Simulation summary

[LDA] LaNi2Ge2 (I4/mmm, tetragonal) (remark: doubtful: it includes the strain energy of another functional's geometry): E_form = -0.74 eV per atom
[GGA-PBE] Mg3ZnS3Se (Amm2, orthorhombic): E_form = -1.23 eV per atom
[r²SCAN+rVV10] ordered PtS0.6Se1.4 (P3m1, trigonal) (remark: doubtful: it includes the strain energy of another functional's geometry): E_form = -0.45 eV per atom
[r²SCAN+D3(BJ)] WSeTe (R3m), sheet, 1 layer: E_form = -0.22 eV per atom
[GGA-PBEsol] ordered CdSe0.5Te0.5 (P3m1, trigonal) (remark: doubtful: it includes the strain energy of another functional's geometry): E_form = -0.45 eV per atom
[GGA-PBE] AgSbO3 (R-3c, rhombohedral) (remark: doubtful): E_form = -0.90 eV per atom
[r²SCAN] Ti3CoPd2Ge3 (Amm2): E_form = -0.65 eV per atom
[r²SCAN+rVV10] Co2RuNi2Si10 (Imm2, orthorhombic) (remark: doubtful: it includes the strain energy of another functional's geometry): E_form = -0.40 eV per atom
[PET-OMat-S (machine-learned potential)] Hf4TiCrC2N4 (Amm2, orthorhombic): E_form = -1.31 eV per atom
[MACE-MPA-0 (machine-learned potential)] Zn4SeS3 (P-43m): E_form = -0.78 eV per atom
[GGA-PBEsol] Ga2AlAs2N (Pm): E_form = -0.30 eV per atom
[GGA-PBEsol] Hf3MoW2C3N3 (P31m, trigonal): E_form = -0.74 eV per atom
[GGA-PBE] K8Ag2Au2Bi3Sb (Cm, monoclinic): E_form = -0.41 eV per atom
[GGA-PBEsol] ordered SnSe1.25S0.75 (P1, triclinic): E_form = -0.28 eV per atom
[TPSS] Sr2CoNiO5 (P4/mmm) (remark: doubtful: it includes the strain energy of another functional's geometry): E_form = -1.79 eV per atom
[r²SCAN+D3(BJ)] W2Ti2S5Te3 (Cm): E_form = -0.85 eV per atom